Computed values

With DFT-HSE06, we obtain for monoclinic Ga5In3P2As6 (C2, monoclinic) a calculated largest eigenvalue gap in the neighborhood of the Fermi level of 0.891 eV and a calculated HOMO-LUMO gap of 0.891 eV.
Calculations on Sb(Te) (site 3 of 6) in triclinic Hg3Cd4SeTe6 (P1, triclinic) (sublattice concentration 1/12) with DFT-r2SCAN yield a substitution energy E_sub of 1.48 eV.